silicon (Si), defect pair of a substitutional Zn atom and a single vacancy, charge -2, spin 1, about C3v symmetry, nucleus: Si with 4 Si at 2.35 to 2.37 Å, 2.37 Å from the atom with the most spin, mean of 6 alike by PBEsol on HSE06 geometries (remark: rough, as it's sensitive to the k-mesh; the isotropic part lacks core polarization) => ²⁹Si isotropic hf coupling (A_xx + A_yy + A_zz)/3 -4.74 MHz, A_dip(²⁹Si) (A∥ = A_iso + 2A_dip) -1.90 MHz